Simulation summary

[hybrid DFT (HSE06)] monoclinic Ag2CdSiSeS3 in No. 8: calculated least direct gap = 2.00 eV
[hybrid DFT (HSE06)] cubic Mg2C in No. 225: calculated least direct gap = 2.35 eV, density = 2.54 g/cm³, energy above competing phases = 233 meV/atom [measured: density 2.503 g/cm³ (cubic)]